rev-vdW-DF2 run on atomic Si adsorbed on Si-terminated tetragonal WSi2(112) precovered with 16.9 Si per nm², 1.24 nm² surface supercell (remark: the surface itself rearranges; the layer rearranges into a lower form than its reference; the layer has a lower arrangement that the search missed) finished: net Bader charge on the adsorbate = 0.18 e, work function change on adsorption = 0.09 eV, highest harmonic wavenumber of the adsorbate = 284 cm-1